Calculated properties

Crystal, Symmetry, Case, Method, Remark, Result
indium gallium zinc oxide, "R3m, rhombohedral", "Sc substituting for Ga, μi = μi(pure element) for every species", DFT-HSE06, a hybrid suits this metal reservoir poorly; not checked against measurements, "energy of defect formation with the Fermi level at the gap centre -3.95 eV; stable charge state q at midgap EF 0.00 e; formation energy (charge 0, Fermi level at VBM) -3.95 eV"
amorphous SiO2 surface carrying 4.1 × 10¹⁴ OH/cm², -, "band of the bend of OH bonded to Si (mixed with the Si-O stretch of OH bonded to Si; motion of the slab's own bonds; the lower in wavenumber of 2 such; one mode per cell) at the reacting site before the step O-H* + SiPh(OMe)3 → O-SiPh(OMe)2* + MeOH, 1.5 nm² supercell", r²SCAN+rVV10, "one small patch, and a learned potential made the glass; less sure, as it couples to atoms that were held", share of the assigned vibration in the band 62 %
BCl3 adsorbed on Mo(110), -, -, detailed balance with unit sticking on rev-vdW-DF2, this method missed its lab check on binding energies, log10 of the thermal desorption rate constant k_des in s⁻¹ at 200 °C -5.8; log10 of the thermal desorption rate constant k_des in s⁻¹ at 300 °C -1.9; log10 of the thermal desorption rate constant k_des in s⁻¹ at 400 °C 0.7
bare (0001) face of ruthenium, -, "reaction Ru(tmm)(CO)3 → C7H5O3Ru* + H* (by C-H scission; Ru(tmm)(CO)3 = tricarbonyl(trimethylenemethane)ruthenium) at a full inhibitor layer of ethanethiol (bound by EtSH → C2H5S* + ½ H2; 6.3 per nm²), less one molecule per cell,, 1.57 nm² supercell, gas pressure 10 Pa", transition-state theory on optB88-vdW//r²SCAN+rVV10, "not checked against measurements; an unconfirmed saddle; the inhibitors move aside, over an unknown barrier; with estimated vibrations", "Arrhenius activation energy of the reaction from the adsorbed state at 250 °C 2.04 eV; log k (base 10, k in s⁻¹) for the surface reaction from the adsorbed state at 250 °C -7.2; log kb (base 10, backward reaction, s⁻¹) at 250 °C 2.9; log10 of the reactive sticking coefficient at 250 °C -20.7"
PH3 on amorphous HfO2 with fluorine at 6.7 per nm², -, "adsorbed without dissociation, 0.84/nm²", RPBE-D3//r²SCAN+rVV10, "not checked against measurements; one small patch, and a learned potential made the glass; the surface is metastable, as it has a lower form; a bond of the surface opens", adsorption energy E_ads (negative = exothermic) -0.73 eV
reaction CH3NC(CH3)NCH2* + O* → CH3NC(CH3)NCH* + OH* on the Co(0001) surface, -, -, harmonic transition-state theory on optB88-vdW//rev-vdW-DF2, the same calculation in rev-vdW-DF2 missed its lab check on barriers, "log₁₀(k1/s⁻¹), forward step, per site with θ = 1 for each adsorbed reactant, T = 200 °C 3.0; log₁₀(k1/s⁻¹), forward step, per site with θ = 1 for each adsorbed reactant, T = 300 °C 4.8; log₁₀(k1/s⁻¹), forward step, per site with θ = 1 for each adsorbed reactant, T = 400 °C 6.0; log10 of the reverse rate constant in s⁻¹ at 300 °C, per site at unit coverages 5.6"
gas-phase reaction In(NMe2)3 → InH(NMe2)2 + MeN=CH2, -, -, transition-state theory on ωB97M(2)//PBE0-D3(BJ), not checked against measurements, log10(k∞/s⁻¹) at 200 °C -5.2; log10(k∞/s⁻¹) at 300 °C -2.0; log10(k∞/s⁻¹) at 400 °C 0.4
amorphous Al2O3 with 7.2 OH per nm², -, "(dimethylamino)dimethyl(octyl)silane adsorbed, 2.22 nm² cell", ωB97M-V//r²SCAN+rVV10, not checked against measurements; crowded by its periodic images; one patch of a glass that a learned potential made; the slab has a lower form, energy change on adsorption of the intact molecule (negative if bound) -1.96 eV